r2SCAN+rVV10 gives a gain peak (mostly the O-H stretch of hydrogen-bonded OH bonded to Hf) in the infrared difference spectrum (after less before, reacting groups only, field normal to the surface, 20 cm-1 line width) of the step O-HfBr3* + H2O → O-HfBr2(OH)* + HBr (earlier: HfBr4 binds at O-H and loses Br as HBr) on α-cristobalite SiO2(101) slab bearing 4.9 single silanols (≡Si-OH) per square nanometer of surface (1.6 nm² supercell) (remark: not checked against measurements; the product may have lower forms) an IR intensity gain per cell, expressed as a single line of equal peak height of 40 km/mol.